{"compound": "F8MgY2", "space_group": "C2/m, No. 12", "system": "(110) facet, slab thickness = 11.0 Å", "method": "rVV10", "remark": "doubtful: it includes the strain energy of another functional's geometry", "E_surf [J m⁻²]": 1.2}
{"compound": "MgPSe3", "system": "two-dimensional structure", "method": "PBEsol", "ionization potential [eV]": 5.9}
{"compound": "ordered MnAs0.5Sb0.5", "space_group": "P-6m2, No. 187", "method": "r2SCAN", "total magnetic moment per atom [μB per atom]": 1.9}
{"compound": "Ag2HgSe4Si", "space_group": "I-42m, No. 121", "system": "(100) facet, slab thickness = 8.8 Å", "method": "WC", "electron affinity (EA) [eV]": 5.0}
{"compound": "TaMoWAl", "space_group": "I4/mmm", "method": "HSEsol", "incompressibility [GPa]": 216}
{"compound": "Ag2Ba2Se5Th", "space_group": "C2/m, No. 12", "system": "rubidium-on-barium substitution (Rb(Ba)), substituted fraction x = 1/6", "method": "PBEsol", "remark": "doubtful", "energy of substitution [eV]": 2.7}
{"compound": "CrPTa", "space_group": "P-62m, No. 189", "method": "HSE06", "total magnetic moment per atom [μB per atom]": 0.0}
{"compound": "Al3As3InSb", "space_group": "P3m1, No. 156", "system": "neutral antimony-on-arsenic antisite defect (Sb(As)) (next to 4 Al), vs. pure elements, 32 atoms/cell", "method": "HSE06", "formation enthalpy [eV]": 0.7}
{"compound": "CCo2Sc", "space_group": "P6_222, No. 180", "system": "neutral cobalt vacancy (V(Co)), vs. pure elements, 36 atoms/cell", "method": "SevenNet-0 (machine-learned potential)", "formation enthalpy [eV]": 0.7}
{"compound": "MoNbS2Se2", "space_group": "C2/m, No. 12", "system": "two-dimensional structure, 1L", "method": "rVV10", "cleaving energy [J m⁻²]": 0.5}
{"compound": "Ba2InO6Pt", "space_group": "Fm-3m, No. 225", "system": "carbon-on-oxygen substitution (C(O)), substituted fraction x = 1/24", "method": "PBEsol", "energy of substitution [eV]": 5.3}
{"compound": "AgIn", "space_group": "P6/mmm, No. 191", "method": "r2SCAN", "calculated energy band gap [eV]": 0.0}
{"compound": "C2HfTa", "space_group": "R-3m, No. 166", "system": "neutral tantalum-on-hafnium antisite defect (Ta(Hf)), supercell of 28 atoms", "method": "rSCAN", "DOS within ~0.4 eV of EF [states/eV per atom]": 0.261}
{"compound": "CdF6MgRb2", "space_group": "Fm-3m, No. 225", "system": "(110) facet, slab thickness = 11.9 Å", "method": "HSE06", "E_surf [J m⁻²]": 0.8}
{"compound": "IrMo3Ta4", "space_group": "Pmmm, No. 47", "system": "neutral tantalum vacancy (V(Ta)) (next to 2 Ir and 6 Mo), vs. pure elements, 32 atoms/cell", "method": "SG4", "remark": "doubtful: it includes the strain energy of another functional's geometry", "formation enthalpy [eV]": 4.8}
{"compound": "Rh3W", "space_group": "Pmmn, No. 59", "system": "(100) facet, slab thickness = 10.8 Å", "method": "HLE17", "DOS within ~0.2 eV of EF [states/eV per atom]": 1.127}
{"compound": "RuSn3Y", "space_group": "I4mm, No. 107", "method": "PBEsol", "incompressibility [GPa]": 88}
{"compound": "FeCu8", "space_group": "I4/mmm", "system": "(110) surface, 10.7 Å film", "method": "PBEsol", "remark": "not the ground state", "total magnetic moment per atom [μB per atom]": 0.3}
{"compound": "t-HfO2", "system": "rhodium-on-hafnium substitution (Rh(Hf)), substituted fraction x = 1/8", "method": "r2SCAN", "calculated electronic gap between occupied and empty levels [eV]": 0.958}
{"compound": "As2Se3", "space_group": "C2/m, No. 12", "system": "niobium-on-arsenic substitution (Nb(As)) (3-fold site), substituted fraction x = 1/12", "method": "rVV10", "remark": "doubtful: the moment doesn't fit the electron count, so bands are partly filled on this k-mesh", "total magnetization of the cell [Bohr magnetons]": 0.500, "largest on-site spin moment [Bohr magnetons]": 0.361}
{"compound": "Al11Ti4Zn", "space_group": "P4mm, No. 99", "system": "cadmium-on-aluminum substitution (Cd(Al)) (site 4 of 7), Cd doping level: 4.55%", "method": "r2SCAN", "DOS within ~0.4 eV of EF [states/eV per atom]": 0.375}
{"compound": "AcSbOSe2", "space_group": "P4/nmm", "system": "sheet, 1 layer", "method": "r2SCAN+D3(BJ)", "ionization potential [eV]": 5.1}
{"compound": "Pb3Se3SnTe", "space_group": "Amm2, No. 38", "system": "neutral tellurium-on-selenium antisite defect (Te(Se)) (next to 5 Pb and 1 Sn), vs. pure elements, 32 atoms/cell", "method": "PBEsol", "formation enthalpy [eV]": 0.3}
{"compound": "AlAsB2P2", "space_group": "Cmc2_1, No. 36", "system": "neutral phosphorus vacancy (V(P)) (next to 2 B), supercell of 72 atoms", "method": "SCAN+rVV10", "total magnetization of the cell [Bohr magnetons]": 0.999, "largest on-site spin moment [Bohr magnetons]": 0.278}